Computed values

PBEsol ΔSCF on r2SCAN+rVV10 geometries predicts that an F atom (bonded to B) of intact adsorbed BF3 on hydroxylated wurtzite ZnO(0001) (5.6 bridging OH/nm²) (areal coverage of 0.92 per square nanometer) (remark: not checked against measurements; the slab has an unscreened polarization field; a bond of the surface opens) has a core-level F 1s binding-energy shift (relative to F bonded to B in gaseous BF3) of -5.61 eV.